Calculated properties

Crystal, System, Method, Remark, Result
free-standing (112) slab of tetragonal (P42/nmc) HfO2 with 8 cation layers, "ε_∥ = -3% (biaxial), both faces clean, (hkl) in the 3.6 × 3.6 × 5.2 Å setting", one-shot HSE06 on r²SCAN+rVV10 orbitals and geometries, not checked against measurements; it may have no barrier to the lower form; only metastable; the k-mesh can miss a band edge, mean ionization potential (IP) of the top and bottom surfaces 6.75 eV; electron affinity referenced to the mean vacuum level of the two surfaces 1.85 eV; calculated energy band gap (counting any surface states) 4.9 eV
a free-standing (-111) film of 5 cation layers cut from monoclinic (P21/c) Hf0.5Zr0.5O2, "Hf and Zr in alternate planes, with 1 NH3 taken up on each face per 44 Å² cell", one-shot HSE06 on r²SCAN+rVV10 orbitals and geometries, this method missed its lab check; sensitive to the arrangement of H; the k-mesh can miss a band edge, bulk-referenced ionization potential (average of the two surfaces) 6.41 eV
a free-standing (101) film of 8 cation layers cut from polar orthorhombic (Pca21) ZrO2, "polar axis c, at -1.5% biaxial strain, with 1 × (OH⁻ added on the positive face and H⁺ added on the negative face) per 36 Å² cell", HSE06 on r²SCAN+rVV10 geometries, this method missed its lab check; sensitive to the arrangement of H; the k-mesh can miss a band edge, "IP (bulk VBM, P⁺ surface) 6.95 eV; E_vac − E_VBM(bulk) at the negative polar surface 6.92 eV"